Calculated properties

| Formula | Symmetry | Method | Remark | Energy of formation [eV/atom] |
|---|---|---|---|---|
| Au₂Zn₂In | I4/mmm | r²SCAN | - | -0.2 |
| Ca₂Cu₃Ga | P6₃/mmc | r²SCAN | - | -0.2 |
| CuGeNO | Pmc2₁ | SevenNet-l3i5 (machine-learned potential) | - | -0.5 |
| AuCu3-type UIr₃ | - | LDA+SOC | - | -0.6 |
| LiCu2TaSe2S2 | P2 | HSE06 | - | -0.9 |
| Mg2Zn3S4Te | R3m | WC | doubtful: it includes the strain energy of another functional's geometry | -0.8 |
| ZrPbO₄ | I4₁md | HSE06 | - | -2.2 |
| BaSrCaAg₃O₆ | Cm | LDA | doubtful: it includes the strain energy of another functional's geometry | -1.8 |